First-principles data

1. RuIr (space group P-3m1): SCAN average electron speed at the Fermi level 5.635 10⁵ m/s
2. Bi1 Fe1 Ga2 O6 (space group R3), same cell size and shape as BiIn2FeO6: TASK theoretical band gap 1.74 eV